Calculated properties

At the PBE level, CaCl2-type platinum dioxide shows a shear modulus of 90 GPa and an elastic modulus (E) of 235 GPa.
According to r²SCAN, NaRhPtZn₃ (#191) has an E_f of -0.36 eV per atom.
According to r2SCAN+U, TlFe2F7 (Pmc21) has a volume per atom of 14.3 Å^3/atom.
At the r2SCAN+rVV10 level, TlBiPo2 (Fd-3m) shows a bulk elastic modulus of 35 GPa.
According to r²SCAN, Ni₅CuP (#123) has a theoretical bandgap energy of 0.00 eV.
At the HSE06 level, defect chalcopyrite CdIn2Te4 (I-4) shows a magnetization M of 0.00 μ_B/atom.
At the r2SCAN+rVV10 level, TlCoMn₃O₈ (#8) shows a volume per atom of 10.3 Å^3/atom.
According to HSE06+D3, strontium iodate (#147) has an E_f of -1.04 eV per atom. In the lab, Sr(IO3)2 (P-1) shows a formation enthalpy of -1019.2 kJ/mol, or -1.1737 eV/atom (298 K).